Formula & Case & Method & Mean surface-adsorbate Si-W bond length [Å] & Mean Q$_{Bader}$ of a molecule's largest adsorbed fragment [e] & Change in surface dipole moment per simulation cell from the uninhibited surface (positive when its positive end faces outward) [e Å] \\
\hline
bare W(110) & inhibitor layer of trichloro(propyl)silane (bound by Si(nPr)Cl3 → SiC3H7* + 3 Cl*), 1.48 nm² cell, 0.7 molecules per nm² & r²SCAN+rVV10 & 2.63 & -0.25 & 0.46 \\